DFT results

| crystal | case | functional | remark | result |
|---|---|---|---|---|
| isolated system of one neutral antimony atom and one neutral iridium atom | lowest electronic state found, head-on collision, vs. center-of-mass energy | scalar-relativistic CCSD(T) | not checked against measurements; lacks spin-orbit coupling, which matters here | minimum interatomic separation R_min in a collision at 1 eV 1.895 Å; minimum interatomic separation R_min in a collision at 3 eV 1.836 Å; minimum interatomic separation R_min in a collision at 10 eV 1.700 Å; minimum interatomic separation R_min in a collision at 30 eV 1.516 Å; minimum interatomic separation R_min in a collision at 100 eV 1.262 Å; minimum interatomic separation R_min in a collision at 300 eV 1.011 Å |
| reaction 2 Ru(chd)(CO)3(g) + 3 SiH4(g) → Ru2Si3(s) + 2 C6H6(g) + 6 CO(g) + 8 H2(g) | chd: 1,3-cyclohexadiene | rev-vdW-DF2 | this method missed its lab check, putting depositions too far uphill | electronic energy of reaction 1.60 eV; Δ_rG at 200 °C, p_i = 1 bar for every gas -6.01 eV; Δ_rG at 300 °C, p_i = 1 bar for every gas -7.39 eV; Δ_rG at 400 °C, p_i = 1 bar for every gas -8.79 eV |
| isolated system of one neutral yttrium atom and one neutral silver atom | lowest electronic state obtained, classical binary collision, repulsive part of the potential only, energy in the centre-of-mass frame | scalar-relativistic ωB97M-V | not checked against measurements | momentum-transfer cross section at 100 eV 4.80 Å²; momentum-transfer cross section at 300 eV 3.09 Å²; momentum-transfer cross section at 1000 eV 1.78 Å²; momentum-transfer cross section at 3000 eV 0.942 Å² |
| the reaction Ni(iPr-dad)2(g) + 2 SiH2I2(g) → NiSi2(s) + 2 CH3C(CH2)NH2(g) + 2 CH2CNH(g) + 3 C2H4(g) + 4 HI(g) | iPr-dad: 1,4-diisopropyl-1,4-diazabutadiene | ωB97M(2) with measured sublimation enthalpies and rev-vdW-DF2's formation energy of the solid | the same calculation in ωB97M-V missed its lab check | reaction enthalpy ΔH at T = 298 K 7.20 eV |